tetragonal AgAl (No. 123), (100) surface, film thickness 12.8 Å by HSE06 → work function 4.11 eV
tetragonal Nb2Sn (No. 139), (001) surface, film thickness 18.1 Å by HISS → work function 3.72 eV
triclinic MnIr2Ni6 (No. 2), (001) surface, film thickness 21.6 Å by PBEsol (remark: not the ground state) → work function 4.67 eV
orthorhombic LaYIrGa (No. 38), (010) surface, film thickness 10.4 Å by HSE06 → work function 2.89 eV
tetragonal LaTa2Fe3 (No. 123), (101) surface, film thickness 11.6 Å by LDA → work function 3.84 eV
tetragonal Ta8V (No. 139), (110) surface, film thickness 13.8 Å by rMS-RPBEl → work function 4.65 eV
orthorhombic SrGa2Al (No. 62), (001) surface, film thickness 17.2 Å by WC → work function 3.20 eV
hexagonal Sc3Ga4Ge2 (No. 189), (10-10) surface, film thickness 5.9 Å by PBEsol → work function 3.56 eV
hexagonal V4N2PAs (No. 187), (11-20) surface, film thickness 4.5 Å by r2SCAN+SOC → work function 4.47 eV
MgLa2IrO6, (010) film, about 8 Å thick, with Se for the outermost O by SOGGA → work function 4.63 eV
Ca2PtAu (Amm2), (010) surface, 7.8 Å film by r2SCAN+SOC → work function 3.03 eV
MgB4 (Pnma), (001) surface, 3.7 Å film by r2SCAN → work function 4.00 eV